DFT results

| compound | system | theory | remark | strain perpendicular to the (111) plane [%] |
|---|---|---|---|---|
| spinel GeFe2O4 | +1.5% equibiaxial strain in (111) | PBEsol | doubtful | -1.842 |